Computed values

With r²SCAN, we obtain for TaCr3H8 (Pm-3m) a formation energy per atom of -0.04 eV/atom. With r²SCAN, we obtain for ZrHoO3 (Pnma) a density of 8.01 g/cc and a signed distance to the hull of all other phases (positive above) of 222 meV/atom.